Task: estimate the PBE result for Si₂N₂ICl [#7].
Answer: magnetization M 0.0 μB per atom

Q: What does r2SCAN give for BiRbClF₆ [#8]?
A: The magnetization M is 0.0 μB per atom.

Task: estimate the PBE result for SnSm₂S₅ [#55] (remark: 4f moments left out).
Answer: magnetization M 0.0 μB per atom

Q: What does r²SCAN+rVV10 give for Ba₃As₂S₈ [#164]?
A: The magnetization M is 0.0 μB per atom.

Task: estimate the r2SCAN result for Na5OsO6 [C2/m].
Answer: magnetization M 0.0 μB per atom

Task: estimate the r²SCAN+rVV10 result for Fe2VS4 [Cc].
Answer: magnetization M 0.0 μB per atom

Task: estimate the r2SCAN result for Co₂Ba₂CsF₉ [#160].
Answer: magnetization M 0.0 μB per atom

Task: estimate the r²SCAN+D4 result for CuIrTe2 [P3m1].
Answer: magnetization M 0.0 μB per atom

Q: What does r2SCAN give for V₂ZrH₄ [#88]?
A: The magnetization M is 0.0 μB per atom.

Task: estimate the r2SCAN result for Mn₆Li₅N₆ [#21].
Answer: magnetization M 0.0 μB per atom

Task: estimate the r2SCAN result for SnInCd₂K [#129].
Answer: magnetization M 0.0 μB per atom

Task: estimate the r2SCAN result for OsMgSi₂ [#63].
Answer: magnetization M 0.0 μB per atom

Task: estimate the PBE result for cubic Cs₃Sb [#225].
Answer: magnetization M 0.0 μB per atom

Task: estimate the r2SCAN result for tiemannite (HgSe).
Answer: magnetization M 0.0 μB per atom

Q: What does PBE give for BaCeN2 [R-3m]?
A: The magnetization M is 0.0 μB per atom.

Q: What does PBE give for MoIrO₄ [#113]?
A: The magnetization M is 0.0 μB per atom.

Task: estimate the r2SCAN result for HfNaON [#11].
Answer: magnetization M 0.0 μB per atom

Task: estimate the r2SCAN result for PtGd₂As₂ [#194].
Answer: magnetization M 0.0 μB per atom

Task: estimate the PBE result for Li₂SiF₆ [#149].
Answer: magnetization M 0.0 μB per atom

Task: estimate the r²SCAN+U result for Ba2MnPuO6 [Fm-3m].
Answer: magnetization M 0.7 μB per atom

Q: What does r²SCAN+rVV10 give for CrSCl [#162]?
A: The magnetization M is 0.0 μB per atom.

Q: What does r²SCAN+rVV10 give for BiAl2SbO6 [R3]?
A: The magnetization M is 0.0 μB per atom.

Q: What does r2SCAN give for AgRhDy₂ [#225] (remark: 4f moments left out)?
A: The magnetization M is 0.0 μB per atom.

Task: estimate the PBE result for Zn₃PrAs₃ [#194] (remark: 4f moments left out).
Answer: magnetization M 0.0 μB per atom